Calculated properties

* TaNCl2 [C2/m, No. 12]: r2SCAN+rVV10 mass per unit volume 4.71 g/cc, energy relative to competing phases 56 meV per atom, cohesive energy 5.40 eV atom⁻¹
* UScC2 [R-3m, No. 166]: r2SCAN mass per unit volume 8.81 g/cc, energy relative to competing phases 14 meV per atom, cohesive energy 6.66 eV atom⁻¹, DOS(E_F) 0.36 per eV per atom
* Co4GaGe3 [R3, No. 146]: r2SCAN mass per unit volume 8.87 g/cc, energy relative to competing phases 39 meV per atom, cohesive energy 4.26 eV atom⁻¹, DOS(E_F) 0.19 per eV per atom
* Nb2NiSeS4 [Cmcm, No. 63]: r2SCAN+rVV10 mass per unit volume 4.67 g/cc, energy relative to competing phases 65 meV per atom, cohesive energy 5.18 eV atom⁻¹, DOS(E_F) 0.21 per eV per atom
* BaPbO2 [P2_1/c, No. 14]: r2SCAN mass per unit volume 7.72 g/cc, energy relative to competing phases 32 meV per atom, cohesive energy 4.68 eV atom⁻¹
* Mg10Cu9Si2 [Fmm2, No. 42]: r2SCAN mass per unit volume 4.45 g/cc, energy relative to competing phases 21 meV per atom, cohesive energy 3.09 eV atom⁻¹, DOS(E_F) 0.23 per eV per atom
* Mg4InGa7Te16 [P-4, No. 81]: r2SCAN mass per unit volume 4.89 g/cc, cohesive energy 2.94 eV atom⁻¹
* CaAl2S4 [Fddd]: r2SCAN mass per unit volume 2.41 g/cc, energy relative to competing phases -47 meV per atom, cohesive energy 4.65 eV atom⁻¹